Computed values

We ran MACE-MPA-0+D3(BJ) (machine-learned potential) on a neutral Ba vacancy (13-fold site) in Ba5Bi2O2 in P4/mmm (36-atom cell, from the pure elements) and found that its formation energy is 2.2 eV.

We ran DFT-PBEsol on trigonal AuCoSn$_2$ in P-3m1 and found that its density of states within about 0.4 eV of the Fermi level is 0.589 states/eV per atom, its shear modulus (Hill average) is 48.00 GPa, its Young's modulus (Hill average) is 127.2 GPa, its elastic constant C11 is 169.0 GPa, its elastic constant C12 is 98.85 GPa and its elastic constant C13 is 82.49 GPa.

When Zr$_\text{Nb}$ in beta-niobium subcarbide in P-31m (1 out of 18) is calculated with r2SCAN+rVV10, the substitution energy is 0.1 eV.

When neutral C$_\text{i}$ in cubic La$_4$Sn$_3$ in I-43d (28-atom supercell) is calculated with DFT-r2SCAN (remark: doubtful: the average over energy may be far from the value at the Fermi level itself, and can even change the other way), the density of states within about 0.4 eV of the Fermi level is 0.457 states/eV per atom.

We ran DFT-PBEsol on SrNiSi2 in R3m and found that its density of states within about 0.4 eV of the Fermi level is 0.377 states/eV per atom.

When tetragonal Pd$_5$V$_4$(001) in I4/mmm (film 7.4 angstroms in thickness) is calculated with DFT-r2SCAN, the work function is 4.3 eV.

We ran HISS on the CeRh2Ge2 (100) surface in I4/mmm (6.2 Å thick layer) (remark: doubtful: it includes the strain energy of another functional's geometry) and found that its surface energy is 1.7 J/m².

We ran PET-OMAD-S (machine-learned potential) on cubic Ag$_6$BiPSe$_8$ in F-43m and found that its shear modulus (Hill average) is 10.70 GPa, its Young's modulus (Hill average) is 29.95 GPa, its highest zone-centre vibration of the computed cell is 310.4 cm⁻¹, its energy of mixing from Ag3BiSe4 and Ag3PSe4 in the P-43m structure is 29.65 meV/atom, its Poisson's ratio (Hill average) is 0.400 and its longitudinal speed of sound in a polycrystal is 3.240 km/s.

We ran r2SCAN+SOC on Si$_\text{As}$ (site 1 of 2) in tetragonal ordered In$_{0.4}$Al$_{0.6}$P$_{0.2}$As$_{0.8}$ in I-4m2 (1 out of 12) (remark: doubtful: it includes the strain energy of another functional's geometry) and found that its substitution energy is 2.1 eV.

When tetragonal Ga$_2$V$_3$(100) in P4/mbm (film 6.5 angstroms in thickness) is calculated with r2SCAN+SOC (remark: doubtful: it includes the strain energy of another functional's geometry), the surface energy is 2.6 J/m².

When trigonal HfSe$_2$SnTe$_2$ in P3m1 is calculated with r2SCAN+D3(BJ), the lattice constant a is 3.911 Å and the lattice constant c is 13.04 Å.

When orthorhombic B$_2$Ni$_5$Zr(100) in Immm (film 6.7 angstroms in thickness) is calculated with DFT (LDA) (remark: doubtful: it includes the strain energy of another functional's geometry), the surface energy is 3.1 J/m².

We ran DFT-PBEsol on triclinic ordered Cd$_{0.25}$Zn$_{0.5}$Hg$_{0.25}$S$_{0.75}$Se$_{0.25}$ in P1 and found that its hole mass (harmonic mean over directions) is 0.252 m_e and its energy of mixing from CdZn3S3Se and CdHg3S3Se in the Cm structure is 10.44 meV/atom.

We ran DFT (LDA) on As$_\text{Se}$ (next to 1 V and 2 Zr) in monoclinic Se$_4$VZr in P2/m (x_As = 12.5%) and found that its density of states within about 0.4 eV of the Fermi level is 0.542 states/eV per atom, its spin polarisation near the Fermi level is 39.65 %, its net spin moment of the cell is 1.071 μB and its largest spin moment on one atom is 1.319 μB.

When Sc3NiCu2 in Cmmm is calculated with MACE-MPA-0 (machine-learned potential) (remark: without LO-TO splitting), the highest zone-center phonon is 186 cm⁻¹.

We ran MS-PBEl on neutral H$_\text{i}$ in monoclinic Hf$_4$N$_2$Zn in P2$_1$/m (28-atom host supercell, chemical potentials taken from the elemental phases) (remark: doubtful: it includes the strain energy of another functional's geometry) and found that its formation energy is -0.5 eV.

When orthorhombic GeLa$_3$Pd$_3$ in Imm2 is calculated with SevenNet-l3i5 (machine-learned potential), the bulk modulus is 66 GPa.

When tetragonal CeGa$_6$Pd in P4/mmm is calculated with DFT-PBEsol, the density of states within about 0.4 eV of the Fermi level is 1.467 states/eV per atom.

We ran HISS on CrAu8Ag2 in P-1 (remark: not the ground state) and found that its calculated band gap is 0.0 eV.

When monoclinic AuCaGa(100) in C2/m (film 7.7 angstroms in thickness) is calculated with PET-MAD-S 1.6 (machine-learned potential), the surface energy is 1.1 J/m².

When a sheet of rhombohedral Ag$_2$I$_6$Tc in R-3 (thickness 1 layer) is calculated with rVV10, the cleavage energy is 0.4 J/m².

We ran DFT-r2SCAN on Zr substituting for Cu in delafossite CuInO2 in R-3m (1 in 13) and found that its calculated widest gap near the Fermi level is 0.418 eV and its calculated gap between filled and empty levels is 0.000 eV.

We ran GAM on hexagonal Ca$_2$In$_3$Rh(10-10) in P6$_3$/mmc (film 15.3 angstroms in thickness) and found that its work function is 3.1 eV.

When hexagonal AlAuC$_2$Nb$_4$ in P-6m2 is calculated with WC, the density of states within about 0.2 eV of the Fermi level is 0.383 states/eV per atom.